First-principles data

Formula & Space group & Functional & Mean electron effective mass [m_e] \\
\hline
monoclinic CuNiV$_{2}$O$_{7}$ & Cc & HSE06 hybrid DFT & 3.18 \\